## 1L phosphorene/tantalum nitride (110)
r2SCAN+rVV10 with HSE06 band edges results
remark: the sheet didn't stay whole; this method failed a lab check: a barrier's change between two contacts, against spectra
electron Schottky barrier: 0.598 eV
hole Schottky barrier: 0.919 eV